First-principles data

Crystal & Space group & Case & Theory & Remark & Result \\
\hline
CaRh2O4 & Pnma & - & r2SCAN + spin-orbit coupling & The undoped crystal's own electrons and holes change the coefficient by 10 μV/K or more up to 10¹⁹ per cm³ at 900 K, and the second set's often at heavier doping and lower temperature too. Those values, of which some even have their sign reversed, hang on the gap, and on giving electrons and holes the same relaxation time. r2SCAN usually makes a gap too narrow. HSE06 gives these bands a gap of 2.76 eV; The holes are so heavy that they may hop rather than move in bands, which the calculation assumes & Seebeck coefficient S_a of the undoped material at 600 K -976 uV/K; Seebeck coefficient along b at zero doping and T = 600 K -740 uV/K; intrinsic Seebeck coefficient along the c axis at 600 K -935 uV/K \\
GdₓY₁₋ₓVO₄ (x = 0.625) & #141 & substitutionally disordered alloy & DFT-r2SCAN & - & heat of mixing 0.6 meV per atom; enthalpic interaction parameter 0.015 eV per shared site; net spin magnetic moment per atom 0.00 μ_B/atom \\
Pt₄RhNb & #65 & - & DFT-r2SCAN & - & real part of the relative permittivity at 633 nm -0.96 \\
Pt₂FeV₂ & #12 & - & r2SCAN + spin-orbit coupling & - & magnetocrystalline anisotropy energy per unit volume 2.42 MJ/m³; E_MAE 0.35 meV per magnetic atom \\
CaEuBr4 & P2/m & - & r2SCAN+U & - & Curie-Weiss temperature θ_CW 2.9 K \\
berlinite (AlPO₄) & - & at 600 K & DFT-r2SCAN & - & phonon frequency at which cumulative κ_lat reaches 50% of the total 75 cm^-1; phonon frequency at which cumulative κ_lat reaches 90% of the total 332 cm^-1 \\
Sc5Ni2Bi & I4/mcm & - & DFT-r2SCAN & - & mean Bader charge on scandium atoms 1.34 e; mean Bader charge on nickel atoms -2.29 e; mean Bader charge on bismuth atoms -2.11 e \\
CsKAuF6 & Cm & - & DFT-r2SCAN & - & electric field gradient V_zz at Au -25.2 ×10²¹ V/m²; EFG asymmetry (Au) 0.08; absolute value of eQV_zz/h at the gold nucleus 333 MHz; highest pure quadrupole resonance frequency of gold 167 MHz \\
FeMo2O8(O2) & P-1 & - & r2SCAN+rVV10 & - & hole mass parallel to the c-axis 4.6 m₀; hole effective mass at 23° from the normal to the ac plane 32 m₀ \\
FeY₆Ge₂ & #189 & - & r2SCAN + spin-orbit coupling & - & magnetocrystalline anisotropy energy per unit volume -0.099 MJ/m³; E_MAE -0.14 meV per magnetic atom \\
AuRuP₂O₈ & #2 & - & r2SCAN shifted to the HSE06 gap & - & optical absorption coefficient for vertical transitions at a wavelength of 589 nm 18 per μm \\
C & #227 & Ge-As pair (Ge_C–As_C) & DFT-HSE06 & - & E_b (> 0 is attractive) for p-type limit, E_F = E_v -2.15 eV; E_b (> 0 is attractive) for E_F = E_v + E_g/2 -2.15 eV; E_b (> 0 is attractive) for neutral pair from neutral constituents -1.85 eV \\
FeAs₄ & #12 & conduction electrons & HSE06 + spin-orbit coupling & - & S at carrier concentration 1e+18 cm⁻³ and T = 900 K -245 uV/K; S at carrier concentration 1e+19 cm⁻³ and T = 900 K -441 uV/K; S at carrier concentration 1e+20 cm⁻³ and T = 900 K -266 uV/K; S at carrier concentration 1e+21 cm⁻³ and T = 900 K -114 uV/K \\
Pd₃Rh & #139 & - & r2SCAN + spin-orbit coupling & - & orbital moment per Rh atom (M ∥ c) 0.115 Bohr magnetons; m_orb(Rh) for M ∥ a 0.110 Bohr magnetons \\
CuPd₆Ni & #123 & - & DFT-r2SCAN & - & spin polarisation P(E_F) -37 % \\
film of Pt₃Sn(111) on V-terminated vanadium diboride (0001) & - & - & r2SCAN+rVV10 & - & adhesion work (no more than twice the surface energy of the metal) 2.58 J m⁻² \\
Ba2YTaO6 & I4/m & Y on Ba's site, in the growth that favours it most & r2SCAN with HSE06 band edges & further charges may be stable & formation energy with the Fermi level at midgap 0.17 eV \\
C₂H₃K₂O₅P & #14 & at 300 K & r2SCAN+rVV10 & - & percentage of the inverse lifetime of heat-carrying phonons due to four-phonon collisions 12; Wigner coherence term as a percentage of total κ_L 41 \\
NbPt₂Ge & #51 & - & DFT-r2SCAN & - & electric field gradient V_zz at Pt 12.6 ×10²¹ V/m²; EFG asymmetry (Pt) 0.84 \\
IrPdBa₂O₆ & #12 & - & DFT-r2SCAN & - & unsigned on-site spin magnetic moment (Ir, w/ SOC) 0.14 Bohr magnetons \\
CrWTi & #107 & - & DFT-r2SCAN & - & mean Cr spin magnetic moment including the spin polarization it induces 0.21 Bohr magnetons \\
ZnS & P3m1 & electrons & HSE06 + spin-orbit coupling & - & S at carrier concentration 1e+18 cm⁻³ and T = 900 K -431 uV/K; S at carrier concentration 1e+19 cm⁻³ and T = 900 K -239 uV/K; S at carrier concentration 1e+20 cm⁻³ and T = 900 K -88 uV/K \\
Sc₂GeN & #166 & - & DFT-r2SCAN & - & daylight transmission at 10 nm thickness 29 % \\
GaZnCuSe₃ & #8 & Cu-on-Zn antisite defect (Cu_Zn) & DFT-HSE06 & - & charge-state transition level (−/0) referenced to the VBM 0.04 eV; charge-state transition level (−/0) under the CBM 1.15 eV \\